Computed values

Q: What does r²SCAN give for a Ga atom (with a share of the trapped electrons; neighbours O at 1.87, 1.91 and 1.98 Å; nearest metal In at 2.70 Å; 1.52 Å from the defect) at an O vacancy (charge 0; the missing O was bonded to 1 In, 1 Ga and 1 Zn; nearest metals Ga at 1.5 Å, In at 1.9 Å, Zn at 3.0 Å, Zn at 3.4 Å and Zn at 3.7 Å) in a-InGaZnO4 at a low density of 5.24 g/cm³ (remark: not checked against measurements; a learned potential made the glass; with the core hole its sign may differ)?
A: The initial-state Ga 1s core-level binding energy shift relative to the Ga average in the defect-free film is 0.36 eV and the initial-state chemical shift of the Ga 1s XPS binding energy from the same atom's defect-free value is 0.31 eV.